Simulation summary

We ran r2SCAN on the Sc₂Rh₃Ga₉(1 1 1) surface (space group C2/c, No. 15) and found that its surface energy is 1.6 J/m².
When the Hf₂TaW₃(202̄5) surface (space group R3̄m, No. 166) is calculated with r2SCAN, the surface energy is 3.2 J/m².